[DFT-LDA] S3TaTeW [P3m1], V_Te^{0}, 24-atom cell: average DOS within approximately ±0.4 eV of the Fermi level = 0.438 states/eV per atom
[DFT-LDA] PtRu [P-6m2], V_Pt^{0}, 36-atom cell: average DOS within approximately ±0.4 eV of the Fermi level = 1.396 states/eV per atom
[BLYP] alpha-Sn [Fd-3m]: average DOS within approximately ±0.4 eV of the Fermi level = 0.154 states/eV per atom
[DFT (PBEsol)] HgN2Si [R3m], H_i^{0}, 28-atom cell (remark: doubtful: the average over energy may be far from the value at the Fermi level itself, and can even change the other way): average DOS within approximately ±0.4 eV of the Fermi level = 0.115 states/eV per atom
[DFT (PBEsol)] ordered WGe0.5Si1.5 [Cm]: average DOS within approximately ±0.4 eV of the Fermi level = 0.163 states/eV per atom
[DFT (PBEsol)] Ti2CrN3 [P-3m1], Nb substituting for Cr, 1 in 4: average DOS within approximately ±0.4 eV of the Fermi level = 0.453 states/eV per atom, spin polarisation of the electronic states near the Fermi level = 6.15 %, net spin magnetic moment per cell = 6.25 μB, largest local magnetic moment (spin contribution) = 2.098 μB
[RPBE] ZrWN2 [P-6m2], B substituting for N (next to 3 W and 2 Zr), 1 in 16: average DOS within approximately ±0.4 eV of the Fermi level = 0.364 states/eV per atom
[r2SCAN+rVV10] N3NbTaV [P-6] (remark: doubtful): average DOS within approximately ±0.4 eV of the Fermi level = 0.194 states/eV per atom
[WC] CGaTi2 MAX phase [P6_3/mmc]: average DOS within approximately ±0.4 eV of the Fermi level = 0.379 states/eV per atom
[r2SCAN meta-GGA] AlCo4Ti [F-43m], Co_Al^{0}, 24-atom cell: average DOS within approximately ±0.4 eV of the Fermi level = 0.918 states/eV per atom, spin polarisation of the electronic states near the Fermi level = -43.71 %, net spin magnetic moment per cell = 22.53 μB, largest local magnetic moment (spin contribution) = 1.789 μB
[optB88-vdW] ordered NbS0.5Se1.5 [P3m1], N_S, 1 in 4 (remark: doubtful): average DOS within approximately ±0.4 eV of the Fermi level = 0.671 states/eV per atom
[DFT (PBE)] ordered Zr0.5Ti0.5Si2 [F222], In_Si (next to 9 Si, 2 Ti and 3 Zr), 1 in 24: average DOS within approximately ±0.4 eV of the Fermi level = 0.380 states/eV per atom